DFT results

hydroxylated (101) face of α-cristobalite SiO2 with 4.9 OH nm⁻² present as single silanols, band of the bend of CH bonded to two C and Hf (mixed with the C-C stretch of CH bonded to two C and Hf; the 3rd highest in wavenumber of 7 such; 3 modes per cell) at the reacting site after the step O-H* + Hf(MeCp)2Me(OMe) → O-Hf(MeCp)Me(OMe)* + MeCpH, 1.6 nm² surface cell by r2SCAN+rVV10 (remark: such values missed their lab check in r2SCAN+rVV10; the product may have lower forms) => harmonic wavenumber of the band's lowest mode 1059 cm-1, harmonic wavenumber of the band's highest mode 1101 cm-1, harmonic wavenumber (as seen by a field normal to the surface) 1078 cm-1, harmonic wavenumber (as seen by a field parallel to the surface) 1073 cm-1
alpha-Al2O3 in R-3c, Ca on the Al site next to Mg on the Al site, charge -1, spin 1/2, about C1 symmetry, nucleus: Ca with 6 O at 2.08 to 2.33 Å, part of the defect, 2.12 Å from the atom with the most spin by r2SCAN on HSE06 geometries => quadrupole coupling eQVzz/h of ⁴³Ca -4.94 MHz, net spin on the atom (in its Voronoi cell) 0.018 electrons
low-density a-InGaZnO4 model with ρ = 5.24 g·cm⁻³, In atom (bonded to 4 O; 3.73 Å from the defect) at an O vacancy with one H 4.2 Å away (charge -1; as H on metal; the missing O was bonded to 2 In and 1 Zn; the metals nearest to the vacant site are In at 1.6 Å, In at 1.8 Å, Zn at 2.2 Å, Zn at 2.6 Å and In at 3.4 Å) by LAK on r2SCAN geometries (remark: such values missed their lab check, which had only other elements; a learned potential made the glass; metals trap two of the electrons, and in HSE06 such forms are almost never as stable as charge +1) => quadrupole coupling C_Q of ¹¹⁵In 260 MHz
beta-Si3N4 in P63/m, Al on Si's site next to Si on N's site, charge +1, spin 1/2, on the N site with 3 Si at a mean 1.73 Å, about C1 symmetry, nucleus: N with 3 Si at 1.72 to 1.73 Å, 3.09 Å from the atom with the most spin by DD-PBE0 on HSE06 geometries (remark: this charge is never the stable one) => isotropic ¹⁴N hyperfine coupling a 10.7 MHz, axial ¹⁴N hyperfine coupling b (A∥ = a + 2b) 2.16 MHz, quadrupole coupling eQVzz/h of ¹⁴N -2.07 MHz, net spin on the atom (in its Voronoi cell) 0.043 electrons